{"formula": "TcCuO₄", "sg": "No. 148", "xc": "r²SCAN+U+rVV10", "volume [Å³/atom]": 16.2}
{"formula": "In2SbSe2", "sg": "R-3m", "xc": "r²SCAN+rVV10", "volume [Å³/atom]": 30.7}
{"formula": "Hf₄ZnN₃", "sg": "No. 194", "xc": "r²SCAN", "volume [Å³/atom]": 13.5}
{"formula": "SnThCsP₃", "sg": "No. 63", "xc": "r²SCAN", "volume [Å³/atom]": 32.6}
{"formula": "Ti₈C₂N₅", "sg": "No. 71", "xc": "GGA-PBEsol", "volume [Å³/atom]": 10.0}
{"formula": "Hf2GeSi", "sg": "Pmma", "xc": "r²SCAN", "volume [Å³/atom]": 17.5}
{"formula": "Be₇Mg₅La₆P₆N₂₄", "sg": "No. 1", "xc": "HSE", "volume [Å³/atom]": 11.2}
{"formula": "SnTi₂Ag₆S₉", "sg": "No. 146", "xc": "r²SCAN", "volume [Å³/atom]": 20.5}